Calculated properties

DFT-r2SCAN predicts that a near-interface Ge dangling bond with three Ge back-bonds at HfO2/Ge(001) (0.6 Å into the Ge from interface 1, the upper (001) face of Ge against HfO2, total charge +1, reaction: Ge-H + H on an anion → bare Ge + H2) (remark: one path at one site in one model; an end point may not be fully relaxed; the path dips below its end; not checked against measurements) has a reaction energy (final less initial state) of 2.20 eV.
RPBE gives V_O near the SiO2/Al0.25Ga0.75N interface on the polar faces of Al0.25Ga0.75N (5.9 Å into the amorphous SiO2 from interface 1, the metal face, (0001), of Al0.25Ga0.75N against SiO2, total charge 0, reaction: among the atoms of Si-Si + H2, a step that breaks H-H and forms Si-H and Si-H) (remark: one path at one site in one model; may include a change elsewhere in the stack; the reactants have a lower arrangement; not checked against measurements) a reaction energy (final less initial state) of -2.74 eV.